According to HSE, RbIn(PO4)(OH) (space group P43212) has a computed bandgap of 5.42 eV.
According to r2SCAN+SOC, C13H12S2 (space group P21212) has a r2SCAN+SOC band gap of 3.57 eV.
At the r2SCAN+rVV10 shifted to the HSE06 gap level, GaPTeS3 (space group P1) shows a n at 589 nm along the indicatrix axis 7° from the crystallographic c axis of 2.62, an index of refraction at 41° to the b-axis for a wavelength of 589 nm of 2.74 and a refractive index at 589 nm in a direction 49° from the a axis of 2.85.
According to r²SCAN, MgAlIO6 (space group P-31c) has a hole effective mass m_h* in the (001) plane of 14 m_e and a hole effective mass along the c axis of 3.8 m_e.
At the r2SCAN+rVV10 level, AgFe2GaTe4 (space group I-42m) shows a Fe–Te nearest-neighbor distance of 2.62 Å, a Ga–Te nearest-neighbor distance of 2.63 Å and an Ag–Te nearest-neighbor distance of 2.75 Å.
At the r²SCAN level, Pt5InSn (space group P4/mmm) shows a rigidity modulus of 63.6 GPa, a Young's modulus of 172 GPa, a Poisson's ratio σ of 0.35, a density ρ of 16.4 g/cm3, a bulk modulus (K) of 191 GPa and a universal anisotropy index A^U of 0.62.
At the HSE level, Sr3Cu2O4Br2 (space group I4/mmm) shows a highest Cu on-site moment magnitude within atom-centered spheres of 0.66 μ_B.
According to r2SCAN+rVV10 shifted to the HSE06 gap, C16H15ClN2O2S (space group P-1) has a long-wavelength refractive index of 1.84, an electronic part of the relative permittivity (ε_el) of 3.38, a RI at 589 nm of 1.90, a static electronic birefringence of 0.269, a refractive-index anisotropy at 589 nm of 0.314 and an Abbe number V_d of 18.